Calculated properties

Compound  Space group  System  Theory  Remark  Result
InAl4P2As3  R3m  neutral P vacancy (V_{P}) (next to 4 Al), 30 atoms/cell  PBE  -  total magnetic moment per cell 0.999 μB; largest local spin magnetic moment μ_spin 0.070 μB
VNiSi  F-43m  Ti substituting for V, 1 in 8  PBE  -  total magnetic moment per cell 6.317 μB; largest local spin magnetic moment μ_spin 1.171 μB
YTaO4  P21  substitutional N on the O site (N_{O}) (next to 3 O, 2 Ta and 2 Y), substitution level 1/16  optB86b-vdW  -  total magnetic moment per cell 0.999 μB; largest local spin magnetic moment μ_spin 0.439 μB
Li4Mg2SiSn  Cmm2  neutral Si vacancy (V_{Si}), 32 atoms/cell  PBE+D3(BJ)  doubtful: the moment doesn't fit the electron count, so bands are partly filled on this k-mesh  total magnetic moment per cell 0.653 μB; largest local spin magnetic moment μ_spin 0.089 μB
wurtzite AlN  -  neutral interstitial N (N_{i}), 36 atoms/cell  PBE  -  total magnetic moment per cell 1 μB; largest local spin magnetic moment μ_spin 0.391 μB
SnSSe  P-3m1  substitutional Ta on the Sn site (Ta_{Sn}), -0.8% biaxial strain in the (0001) plane (indexed on the ordered cell), 12.5% Ta doping  LDA  doubtful  total magnetic moment per cell 0.000 μB; largest local spin magnetic moment μ_spin 0.000 μB
Ni3Zn2O8  P63mc  neutral Zn interstitial, 26-atom cell  PBE  -  total magnetic moment per cell 1.964 μB; largest local spin magnetic moment μ_spin 0.411 μB
Ba2SrTi3O9  P4mm  neutral O vacancy (V_{O}) (site 5 of 6), 30 atoms/cell  vdW-DF-C09  doubtful: the moment doesn't fit the electron count, so bands are partly filled on this k-mesh  total magnetic moment per cell 1.616 μB; largest local spin magnetic moment μ_spin 0.491 μB
ferroelectric LiNbO3  -  substitutional Zr on the Nb site (Zr_{Nb}), substitution level 1/8  LDA  -  total magnetic moment per cell 0.999 μB; largest local spin magnetic moment μ_spin 0.074 μB
K3TaO8  I-42m  neutral K vacancy (V_{K}) (4-fold site), 24 atoms/cell  LDA  -  total magnetic moment per cell 1 μB; largest local spin magnetic moment μ_spin 0.072 μB
cristobalite-type BPO4  -  neutral interstitial P (P_{i}), 30 atoms/cell  mBJ  -  total magnetic moment per cell 1 μB; largest local spin magnetic moment μ_spin 0.412 μB
Mg2SSe  R3m  neutral H interstitial defect (H_{i}), 32 atoms/cell  LDA  -  total magnetic moment per cell 1 μB; largest local spin magnetic moment μ_spin 0.245 μB
HfSi4C5  I-4  substitutional B on the C site (B_{C}) (next to 4 Si), substitution level 1/20  r2SCAN+rVV10  -  total magnetic moment per cell 1 μB; largest local spin magnetic moment μ_spin 0.178 μB
GaAl3Sb2As2  Pm  neutral Sb vacancy (V_{Sb}) (site 1 of 2), 32 atoms/cell  PBEsol+D3  doubtful: the moment doesn't fit the electron count, so bands are partly filled on this k-mesh  total magnetic moment per cell 0.859 μB; largest local spin magnetic moment μ_spin 0.129 μB
orthorhombic perovskite KNbO3  -  neutral K vacancy (V_{K}), 30 atoms/cell  optB88-vdW  doubtful  total magnetic moment per cell 0.279 μB; largest local spin magnetic moment μ_spin 0.025 μB
ScAl2N3  P-3m1  neutral N vacancy (V_{N}) (next to 1 Al and 4 Sc), 36 atoms/cell  LDA  doubtful  total magnetic moment per cell 0.000 μB; largest local spin magnetic moment μ_spin 0.000 μB
Al3InSb4  P-43m  neutral Al-on-Sb antisite, 32-atom cell  LDA  doubtful  total magnetic moment per cell 0.000 μB
CdAl4O7  C2/c  substitutional Hg on the Al site (Hg_{Al}) (site 2 of 2), 12.5% Hg doping  LDA  -  total magnetic moment per cell 1 μB; largest local spin magnetic moment μ_spin 0.171 μB
PbSi4C5  R3m  B substituting for C (site 3 of 5), 1 in 15  PBE  doubtful  total magnetic moment per cell 0.120 μB; largest local spin magnetic moment μ_spin 0.022 μB
KPt2Se3  R-3m  Au substituting for Pt (6-fold site), 1 in 8  PBE  doubtful  total magnetic moment per cell 1 μB; largest local spin magnetic moment μ_spin 0.182 μB
WTe2  -  Sc substituting for W in a sheet, 1 in 12  r2SCAN+rVV10  doubtful  total magnetic moment per cell 3 μB
TiSi2O6  C222  Ta substituting for Ti, 1 in 4  PBEsol  -  total magnetic moment per cell 1 μB; largest local spin magnetic moment μ_spin 0.575 μB
HfSi5N8  Pm  substitutional Bi on the Si site (Bi_{Si}) (site 5 of 5), substitution level 1/15  r2SCAN  -  total magnetic moment per cell 1 μB; largest local spin magnetic moment μ_spin 0.198 μB
CoF2  P42/mnm  Cu substituting for Co, under -1.6% of biaxial strain in the (001) plane, 1 in 8  PBEsol  -  total magnetic moment per cell 22 μB; largest local spin magnetic moment μ_spin 2.596 μB